{"formula": "amorphous Ga-Zn-O with Ga:Zn = 5:1", "case": "O atom (bonded to 3 Ga; 2.66 Å from the defect) at an O vacancy (charge 0; the missing O was bonded to 3 Ga; nearest metals Ga at 1.5 Å, Ga at 1.5 Å, Ga at 2.4 Å, Ga at 2.9 Å and Ga at 3.3 Å)", "xc": "HSE06 on r2SCAN geometries", "remark": "such values missed their lab check; a learned potential made the glass", "C_Q(¹⁷O) [MHz]": 6.03}
{"formula": "amorphous In-Ga-O with In:Ga = 1:5", "case": "O atom (bonded to 1 In and 2 Ga; 4.00 Å from the defect) at an O vacancy (charge 0; the missing O was bonded to 3 Ga; nearest metals Ga at 1.4 Å, Ga at 1.7 Å, Ga at 2.1 Å, Ga at 3.1 Å and Ga at 3.6 Å)", "xc": "LAK on r2SCAN geometries", "remark": "such values missed their lab check; a learned potential made the glass", "C_Q(¹⁷O) [MHz]": 4.49}
{"formula": "In-Ga-Zn oxide (amorphous, 3:2:1 metal atomic ratio)", "case": "O atom (bonded to 1 In and 2 Ga; 2.80 Å from the defect) at an O vacancy holding two H (charge +2; as one H on metal and a hydroxyl; the missing O was bonded to 3 In and 1 Ga; nearest metals In at 2.1 Å, In at 2.2 Å, Ga at 2.4 Å, In at 2.4 Å and Ga at 3.7 Å)", "xc": "DFT-r2SCAN", "remark": "such values missed their lab check; a learned potential made the glass", "C_Q(¹⁷O) [MHz]": 4.07, "η_Q": 0.79}
{"formula": "amorphous In-Ga-O with In:Ga = 1:2", "case": "O atom (bonded to 4 In; 2.63 Å from the defect) at interstitial H (charge -1; as a hydroxyl; nearest metals Ga at 2.5 Å, Ga at 2.6 Å, In at 2.7 Å, In at 3.2 Å and Ga at 3.2 Å)", "xc": "LAK on r2SCAN geometries", "remark": "such values missed their lab check; a learned potential made the glass; metals trap two of the electrons, and in HSE06 such forms are almost never as stable as charge +1", "C_Q(¹⁷O) [MHz]": -3.00}
{"formula": "amorphous In-Zn oxide (In:Zn = 1:3)", "case": "O atom (bonded to 1 In and 3 Zn; 3.42 Å from the defect) at an O vacancy (charge +2; the missing O was bonded to 2 In and 1 Zn; nearest metals In at 2.4 Å, In at 2.4 Å, Zn at 2.7 Å, Zn at 3.0 Å and Zn at 3.4 Å)", "xc": "HSE06 on r2SCAN geometries", "remark": "such values missed their lab check; a learned potential made the glass", "C_Q(¹⁷O) [MHz]": 2.64}
{"formula": "amorphous InGaZnO4", "case": "O atom (bonded to 2 Ga and 1 Zn; to 1 In, 2 Ga and 1 Zn without the defect; 3.20 Å from the defect) at interstitial H (charge +1; as a hydroxyl; nearest metals Ga at 2.6 Å, In at 2.7 Å, In at 2.7 Å, Ga at 3.0 Å and Zn at 3.4 Å)", "xc": "LAK on r2SCAN geometries", "remark": "such values missed their lab check; a learned potential made the glass; includes a lasting rearrangement of the glass", "C_Q(¹⁷O) [MHz]": 3.28}
{"formula": "amorphous In-Ga oxide (In:Ga = 3:1)", "case": "O atom (neighbours In at 2.03 Å (which has 4 O), In at 2.10 Å (6 O), In at 2.20 Å (5 O); 2.63 Å from the defect) at an O vacancy holding two H (charge 0; as two H on metals; the missing O was bonded to 3 In and 1 Ga; nearest metals Ga at 2.1 Å, In at 2.2 Å, In at 2.2 Å, In at 2.3 Å and In at 3.6 Å)", "xc": "HSE06 on r2SCAN geometries", "remark": "such values missed their lab check; a learned potential made the glass", "C_Q(¹⁷O) [MHz]": 5.89, "η_Q": 0.60}
{"formula": "In-Ga-Zn oxide (amorphous, 1:3:2 metal atomic ratio)", "case": "O atom (bonded to 1 In, 2 Ga and 2 Zn; to 1 In, 1 Ga and 2 Zn without the defect; 2.32 Å from the defect) at an O vacancy (charge +2; the missing O was bonded to 2 Ga and 1 Zn; nearest metals Ga at 2.0 Å, Zn at 2.2 Å, Ga at 2.2 Å, Ga at 2.9 Å and Ga at 2.9 Å)", "xc": "DFT-r2SCAN", "remark": "such values missed their lab check; a learned potential made the glass", "C_Q(¹⁷O) [MHz]": -1.08, "η_Q": 0.57}